Calculated properties

DFT-LDA run on PbCdPCl [P3m1] finished: electronic density of states near the Fermi level (within about 0.2 eV) = 0.245 states/eV per atom
BLYP run on La2Co2I [P-6m2] finished: electronic density of states near the Fermi level (within about 0.2 eV) = 0.720 states/eV per atom
revPBE run on V3B4 [Immm] finished: electronic density of states near the Fermi level (within about 0.2 eV) = 0.415 states/eV per atom
optB88-vdW run on Sn2Ni3Sb2 [C2/m], biaxially strained by +2% in the (100) plane finished: electronic density of states near the Fermi level (within about 0.2 eV) = 0.503 states/eV per atom, strain energy per atom = 5.857 meV/atom, average in-plane normal stress (+ tensile, − compressive) = 2.378 GPa
DFT (PBE) run on MoWO5 [Amm2] finished: electronic density of states near the Fermi level (within about 0.2 eV) = 0.304 states/eV per atom
revPBE+SOC run on MoHfN2 [P6_3/mmc], pressure: 4 GPa finished: electronic density of states near the Fermi level (within about 0.2 eV) = 0.532 states/eV per atom
WC run on tetragonal CoLa2O4 [I4/mmm] finished: electronic density of states near the Fermi level (within about 0.2 eV) = 0.327 states/eV per atom, spin polarization P close to the Fermi level = -73.59 %, maximum site-projected spin moment = 1.885 Bohr magnetons; vs observed: CoLa2O4 (Cmce): ordered moment = 2.9 μB (for Co)
WC run on NiAs-type CrTe, ε = +2% along [11-20], all other strain components zero finished: electronic density of states near the Fermi level (within about 0.2 eV) = 0.469 states/eV per atom, average v_F = 3.799 10⁵ m/s, spin polarization P close to the Fermi level = 67.13 %, maximum site-projected spin moment = 3.765 Bohr magnetons; vs observed: unstrained CrTe (NiAs type, P63/mmc): ordered moment = 2.45 μB (for Cr)
SCAN run on MoCrO6 [P4/mmm], pressure: 2.5 GPa (remark: doubtful) finished: electronic density of states near the Fermi level (within about 0.2 eV) = 0.421 states/eV per atom
DFT (PBEsol) run on BaSi [Cmcm] finished: electronic density of states near the Fermi level (within about 0.2 eV) = 0.353 states/eV per atom, average v_F = 3.698 10⁵ m/s
DFT (PBEsol) run on HgAu [P6_3/mmc], constrained to the AuSn lattice finished: electronic density of states near the Fermi level (within about 0.2 eV) = 0.243 states/eV per atom, average v_F = 11.47 10⁵ m/s
DFT-LDA run on SnMoS2Se2, two-dimensional (2D) nanosheet finished: electronic density of states near the Fermi level (within about 0.2 eV) = 0.361 states/eV per atom
DFT (PBEsol) run on FeNi3Si4 [R3] finished: electronic density of states near the Fermi level (within about 0.2 eV) = 0.381 states/eV per atom
DFT-LDA run on Pt3CoFe4 [I4/mmm], biaxially strained by +1.2% in the (001) plane finished: electronic density of states near the Fermi level (within about 0.2 eV) = 0.920 states/eV per atom, spin polarization P close to the Fermi level = -49.26 %, maximum site-projected spin moment = 2.770 Bohr magnetons
DFT-LDA run on RuAg [P-6m2] (remark: doubtful) finished: electronic density of states near the Fermi level (within about 0.2 eV) = 1.478 states/eV per atom, maximum site-projected spin moment = 0.000 Bohr magnetons
DFT-LDA run on VPtTe4 [P2/m] finished: electronic density of states near the Fermi level (within about 0.2 eV) = 0.656 states/eV per atom, spin polarization P close to the Fermi level = 47.85 %, maximum site-projected spin moment = 1.412 Bohr magnetons
r2SCAN+rVV10 run on AlFeTi2O6 [Pmm2] finished: electronic density of states near the Fermi level (within about 0.2 eV) = 0.522 states/eV per atom, spin polarization P close to the Fermi level = -4.29 %
DFT (PBEsol) run on In3Ag4Au [P-6m2] (remark: doubtful) finished: electronic density of states near the Fermi level (within about 0.2 eV) = 0.350 states/eV per atom
DFT (PBEsol) run on ZrHfBa2P4 [P4mm], biaxially strained by +2% in the (001) plane (remark: doubtful) finished: electronic density of states near the Fermi level (within about 0.2 eV) = 0.076 states/eV per atom
DFT (PBE) run on PdNi2TaTi2Ge3 [Amm2], biaxially strained by +1.5% in the (001) plane (remark: doubtful: the average over energy may be far from the value at the Fermi level itself, and can even change the other way) finished: electronic density of states near the Fermi level (within about 0.2 eV) = 0.540 states/eV per atom
DFT-LDA run on Zn2SrSb2 [P-3m1], pressure: 2 GPa (remark: doubtful) finished: electronic density of states near the Fermi level (within about 0.2 eV) = 0.047 states/eV per atom
DFT-LDA run on MoNbCN [R3m], biaxially strained by -3% in the (0001) plane finished: electronic density of states near the Fermi level (within about 0.2 eV) = 0.366 states/eV per atom, average v_F = 5.449 10⁵ m/s
WC run on ZrTiTe4, sheet, +3% biaxial strain in its plane (remark: doubtful) finished: electronic density of states near the Fermi level (within about 0.2 eV) = 0.298 states/eV per atom
AM05 run on W2GeSi3 [Cm], -3.6% biaxial strain in the (001) plane, other dimensions held finished: electronic density of states near the Fermi level (within about 0.2 eV) = 0.106 states/eV per atom